Simulation summary

DFT-HSE06 gives Ga2TiI6 (P21/c, #14) a calculated bandgap of 1.1 eV.
HISS predicts that rhombohedral CsGeBr3 has a calculated HISS band gap of 1.78 eV and an offset of the lowest direct gap above the band gap calculated with HISS of 0.00 eV.
DFT-r2SCAN predicts that MnVO3 (R-3, #148) has a density ρ of 4.92 g/cm³ and a decomposition energy (negative if stable) of 0 meV per atom.
DFT-r2SCAN gives NaV2F6 (P42/mnm) a maximum atomic magnetic moment μ_max of 1.91 μB, a magnetisation μ0M of 0.53 T, an abs(P(EF)) of 100 % and an E(lowest non-FM order) − E(FM) of 18.3 meV per magnetic atom.
HSEsol predicts that La4I2BrCl3 (Cm, #8) has a volume per atom of 36 Å³ per atom.
TASK gives Rb2AgGaF6 (Fm-3m) a calculated Eg^dir − Eg (TASK) of 0.00 eV.
r2SCAN linear response, Monte Carlo predicts that SrCoH3 (Pm-3m, #221) has a Néel temperature from linear-response theory of 304 K.
DFT-PBE gives Li2Mo3S4 (P1, #1) a density ρ of 4.80 g/cm³, a decomposition energy (negative if stable) of -13 meV per atom and a cohesive energy Ec of 4.77 eV/atom.
DFT-r2SCAN predicts that CuRhSe2 (P3m1, #156) has a shear modulus μ of 26 GPa and an elastic modulus (E) of 73 GPa.
DFT-HSE06 gives Ca2Zn2GeN4 (R-3m) a calculated bandgap of 1.5 eV.
r2SCAN+rVV10 predicts that CsCoP (P4/nmm, #129) has a density ρ of 4.25 g/cm³, a decomposition energy (negative if stable) of -1 meV per atom, a cohesive energy Ec of 3.60 eV/atom and a DOS at the Fermi level of 0.46 per eV per atom.
r2SCAN+rVV10 gives K2NaCoCl6 (C2/m, #12) a density ρ of 2.53 g/cm³, a decomposition energy (negative if stable) of 29 meV per atom and a cohesive energy Ec of 3.30 eV/atom.